DFT results

When a Hf2Ta2O9/silicon gate stack is calculated with r2SCAN (remark: a learned potential made the glass; this method failed its lab check), the insulator density is 7.559 g/cm³ and the insulator's optical permittivity is 3.904. We ran r2SCAN on a Si0.6Ca0.4O1.6/gallium phosphide gate stack (remark: a learned potential made the glass; this method failed its lab check) and found that its insulator density is 2.568 g/cm³ and its insulator's optical permittivity is 2.460. When a gallium oxide/SiGe gate stack is calculated with r2SCAN (remark: a learned potential made the glass; this method failed its lab check), the insulator density is 4.987 g/cm³ and the insulator's optical permittivity is 3.396. We ran r2SCAN on amorphous B0.6Si0.4O1.7 on GaN (remark: a learned potential made the glass) and found that its insulator density is 1.827 g/cm³ and its insulator's optical permittivity is 2.000. When a Ga0.5Si0.5O1.07N0.46/indium antimonide gate stack is calculated with r2SCAN (remark: a learned potential made the glass; this method failed its lab check), the insulator density is 3.483 g/cm³ and the insulator's optical permittivity is 3.015. We ran r2SCAN on an Y0.7Zr0.3O1.65/4H-SiC gate stack (remark: a learned potential made the glass) and found that its insulator density is 5.085 g/cm³ and its insulator's optical permittivity is 3.978. We ran r2SCAN on a Ta0.8Hf0.2O2.4/gallium nitride gate stack (remark: a learned potential made the glass) and found that its insulator density is 7.209 g/cm³ and its insulator's optical permittivity is 3.856. We ran r2SCAN on a Zr0.2Si0.8O2/single-layer tungsten diselenide gate stack (remark: a learned potential made the glass; this method failed its lab check) and found that its insulator density is 2.627 g/cm³ and its insulator's optical permittivity is 2.398. We ran r2SCAN on a Ga0.9Hf0.1O1.33N0.15/germanium gate stack (remark: a learned potential made the glass; this method failed its lab check) and found that its insulator density is 5.635 g/cm³ and its insulator's optical permittivity is 3.754. When a Hf0.7In0.3O1.85/4H-SiC gate stack is calculated with r2SCAN (remark: a learned potential made the glass), the insulator density is 8.257 g/cm³ and the insulator's optical permittivity is 4.068. When amorphous Y0.8Mg0.2O1.4 on 4H-SiC is calculated with r2SCAN (remark: a learned potential made the glass), the insulator density is 4.769 g/cm³ and the insulator's optical permittivity is 3.716. When a tantalum pentoxide/SiGe3 gate stack is calculated with r2SCAN (remark: a learned potential made the glass; this method failed its lab check), the insulator density is 6.855 g/cm³ and the insulator's optical permittivity is 3.909. We ran r2SCAN on a Ti0.6B0.4O1.31N0.33/gallium nitride gate stack (remark: a learned potential made the glass) and found that its insulator density is 2.770 g/cm³ and its insulator's optical permittivity is 4.083. When a Mg0.7Zr0.3O1.3/4H-SiC gate stack is calculated with r2SCAN (remark: a learned potential made the glass), the insulator density is 3.918 g/cm³ and the insulator's optical permittivity is 3.462. We ran r2SCAN on a Zn0.7Sc0.3O0.7N0.3/4H-SiC gate stack (remark: a learned potential made the glass) and found that its insulator density is 4.718 g/cm³ and its insulator's optical permittivity is 4.816. When a Sr0.2Zn0.8O/gallium nitride gate stack is calculated with r2SCAN (remark: a learned potential made the glass), the insulator density is 5.082 g/cm³ and the insulator's optical permittivity is 3.884. We ran r2SCAN on amorphous Sc2Si2O7 on Ge (remark: a learned potential made the glass; this method failed its lab check) and found that its insulator density is 2.704 g/cm³ and its insulator's optical permittivity is 2.813. When a Zr0.6Tm0.4O1.8/indium phosphide gate stack is calculated with r2SCAN (remark: a learned potential made the glass; this method failed its lab check), the insulator density is 6.570 g/cm³ and the insulator's optical permittivity is 4.123. When an In0.8Y0.2O1.5/gallium nitride gate stack is calculated with r2SCAN (remark: a learned potential made the glass), the insulator density is 6.318 g/cm³ and the insulator's optical permittivity is 4.242. We ran r2SCAN on a PN0.24O2.14/4H-SiC gate stack (remark: a learned potential made the glass) and found that its insulator density is 1.888 g/cm³ and its insulator's optical permittivity is 2.033. We ran r2SCAN on a Tm0.9Ti0.1O1.55/4H-SiC gate stack (remark: a learned potential made the glass) and found that its insulator density is 8.650 g/cm³ and its insulator's optical permittivity is 3.911. When a Hf0.7B0.3O1.85/4H-SiC gate stack is calculated with r2SCAN (remark: a learned potential made the glass), the insulator density is 7.058 g/cm³ and the insulator's optical permittivity is 3.530. We ran r2SCAN on a Zn0.8Si0.2O0.73N0.31/gallium nitride gate stack (remark: a learned potential made the glass) and found that its insulator density is 4.485 g/cm³ and its insulator's optical permittivity is 3.877. When a Nd0.7Ti0.3O1.65/gallium nitride gate stack is calculated with r2SCAN (remark: a learned potential made the glass), the insulator density is 5.937 g/cm³ and the insulator's optical permittivity is 4.225.